Q: What does DFT-r2SCAN give for the (100) surface of La3Ni2In3 (C2/m) (ending in In over La and, on the other side, ending in LaIn over In)?
A: The averaged surface energy E_surf is 0.68 J/m² and the average isotropic surface stress (positive = tensile) is 1.3 N/m.

Task: estimate the DFT-r2SCAN result for the (11-21) surface of TiCrP (P-62m) (ending in 2 P over 2 Ti and, on the other side, ending in CrP over Ti).
Answer: averaged surface energy E_surf 1.94 J/m² and average isotropic surface stress (positive = tensile) -0.3 N/m